{"formula": "NbTeI3", "sg": "P2/c", "case": "sheet, 1 layer", "xc": "rev-vdW-DF2", "electron effective mass [electron masses]": 0.99}
{"formula": "CaClO", "sg": "#12", "xc": "HISS", "electron effective mass [electron masses]": 1.14}
{"formula": "Rb₂Se₂Te", "sg": "#36", "xc": "PBEsol", "electron effective mass [electron masses]": 0.56}
{"formula": "Rb2TeBr4I2", "sg": "I4/m", "xc": "LAK", "electron effective mass [electron masses]": 0.50}